DFT results

With r²SCAN+rVV10, we obtain for Cs2CdZnP2 (Ibam) an electron mass parallel to the c-axis of 0.20 m_0, an electron m* (∥ a) of 0.20 m_0 and an effective mass of electrons along the crystallographic b axis of 1.4 m_0.

Calculations on Ag$_2$ScF$_5$ (Pnma, No. 62) with r2SCAN yield an electron m* (∥ a) of 0.52 m_0, an effective mass of electrons along the crystallographic b axis of 0.54 m_0 and an electron mass parallel to the c-axis of 0.57 m_0.

Calculations on PbZnSiO$_4$ (Pna2$_1$, No. 33) with r2SCAN yield an electron mass parallel to the c-axis of 0.51 m_0 and an electron m* (∥ a) of 0.65 m_0.

Calculations on RbMnGeBr$_5$ (C2/c, No. 15) with r²SCAN+U+rVV10 yield an electron effective mass at 6° from the c axis of 0.68 m_0, a CB effective mass m$_e$* at 6° from the a* direction of 1.9 m_0 and an effective mass of electrons along the crystallographic b axis of 2.9 m_0.

With r2SCAN, we obtain for Na$_3$PdIn$_3$O$_8$ (R$\bar{3}$m, No. 166) an electron eff. mass (ab plane) of 0.87 m_0 and an electron mass parallel to the c-axis of 1.5 m_0.

Calculations on Y$_3$ScS$_6$ (R$\bar{3}$, No. 148) with r2SCAN yield an electron eff. mass (ab plane) of 2.9 m_0 and an electron mass parallel to the c-axis of 1.6 m_0.

With r²SCAN+rVV10, we obtain for Li2CdPuCl8 (P2/m) a [101]-direction electron mass of 2.0 m_0.

With r²SCAN+U, we obtain for manganese(II) selenate (Pnma, No. 62) an electron m* (∥ a) of 0.44 m_0, an electron mass parallel to the c-axis of 0.52 m_0 and an effective mass of electrons along the crystallographic b axis of 0.61 m_0.

Calculations on Li$_4$Ca$_3$Mn$_2$N$_6$ (C2/m, No. 12) with r2SCAN yield an electron effective mass at 2° from [10$\bar{1}$] of 0.44 m_0, an effective mass of electrons along the crystallographic b axis of 4.2 m_0 and an electron effective mass at 4° from [101] of 11 m_0.

Calculations on GeSb2Te4 (R3m) with r²SCAN+rVV10 yield an electron eff. mass (ab plane) of 0.16 m_0 and an electron mass parallel to the c-axis of 1.1 m_0.

With r²SCAN+U, we obtain for manganese fluosilicate (P2$_1$/c, No. 14) an effective mass of electrons along the crystallographic b axis of 0.58 m_0, a conduction-band effective mass along the bc-plane normal of 0.59 m_0 and an electron mass parallel to the c-axis of 0.60 m_0.

With r²SCAN+rVV10, we obtain for aluminium monosulfide (R$\bar{3}$m, No. 166) an electron eff. mass (ab plane) of 0.50 m_0 and an electron mass parallel to the c-axis of 0.45 m_0.